Computed values

monoclinic copper germanium sulfide in Cc by r2SCAN => mean distance from S to its 4 nearest neighbours 2.282 Å
triclinic Ag2HgGeTe3S in P1 by r2SCAN => mean distance from S to its 4 nearest neighbours 2.520 Å